First-principles data

HSE06-D3(BJ)//r2SCAN+rVV10 with a ωB97M-V cluster correction predicts that the reaction O-H* + Si(OMe)4 → O-Si(OMe)3* + MeOH (first ligand exchange) on α-cristobalite SiO2(101) with 4.9 single silanols per nm² (1.63 nm² cell) (remark: not checked against measurements) has a pre-reaction adsorption energy (negative = energetically favorable) of -1.14 eV, an energy of the separated products relative to the separated reactants of -0.77 eV, a pre-desorption reaction energy E<sub>rxn</sub> (vs. separated reactants) of -1.02 eV and an energy change on desorption of the product molecule (adsorbed → gas) of 0.25 eV.
RPBE//r2SCAN+rVV10 gives the reaction SiMe3(NHSiMe3) → SiMe3* + NHSiMe3* (dissociative adsorption) on bare Si(100)-p(2×2) with asymmetric dimers (computational cell spanning 1.18 nm^2) (remark: not checked against measurements) a pre-reaction adsorption energy (negative = energetically favorable) of 0.71 eV and a product energy relative to the isolated reactants of -1.01 eV.
rev-vdW-DF2//r2SCAN+rVV10 gives the etch step (*N)2(*NH)Si(NH2) + HBr(g) → (*N)2(*NH)SiBr + NH3(g) (HBr replacing NH2) on β-Si3N4(0001) with 6.0 NH2 and 6.0 NH per nm² (1.50 nm² cell) (remark: not checked against measurements; a proton is already shared or passed in the adsorbed state) an adsorption energy of the reactant in the initial state, negative when bound of -1.07 eV.
RPBE//r2SCAN+rVV10 gives the reaction GeH4(g) → GeH3* + H* (dissociative adsorption; GeH3 goes to the Ga atom and H to the P atom) at two bonded surface atoms (bare Ga and bare P) on pristine (110) facet of GaP (computational cell spanning 1.25 nm^2) (remark: not checked against measurements) a pre-reaction adsorption energy (negative = energetically favorable) of 0.10 eV, a product energy relative to the isolated reactants of 0.42 eV and a reaction energy from the separated reactants to the product, at the best site found of -0.19 eV.
RPBE//r2SCAN+rVV10 gives the reaction CoCp(CO)2 → Co(C5H5)(CO)* + CO* (dissociative adsorption) on uncovered Ti(0001) surface (1.19 nm² simulation cell) (remark: not checked against measurements; its electronic state is in doubt; may bind too weakly, as it quenches the slab's magnetism in r2SCAN+rVV10; r2SCAN+rVV10's magnetism here may be an artefact) a ΔE<sub>ads</sub> before reaction (negative if bound) of -4.98 eV.
rev-vdW-DF2//r2SCAN+rVV10 gives the reaction SiCl2(g) + H* → SiHCl2* (insertion in a surface bond) at a surface Si atom on H-terminated 3C-SiC(001)-(2×1) (1.52 nm² simulation cell) (remark: not checked against measurements) a ΔE<sub>ads</sub> before reaction (negative if bound) of -0.39 eV and a reaction energy ΔE, separated reactants → product of -1.43 eV.
RPBE//r2SCAN+rVV10 gives the etch step (*Ge)GeCl3 + HCl(g) → *GeH + GeCl4(g) (HCl breaking the last Ge-Ge back bond) on H/Ge(111) at a coverage of one H on every top-layer Ge atom (lateral cell size: 1.25 nm²) (remark: not checked against measurements) an energy of adsorption before reaction (negative = favourable) of 0.04 eV, an energy of the separated products relative to the separated reactants of -0.09 eV, an energy change on forming the adsorbed products from the separated reactants of 0.06 eV and an energy required to desorb the volatile reaction product of -0.15 eV.
ωB97M-V//r2SCAN+rVV10 gives the ligand transfer F* + HCOOH → HCOO* + HF, which hands HCOO to a top Li atom (originally bonded to 5 F) on LiF(100) (in-plane supercell area: 1.18 nm2) (remark: not checked against measurements) an adsorption energy of the reactant in the initial state, negative when bound of -0.58 eV.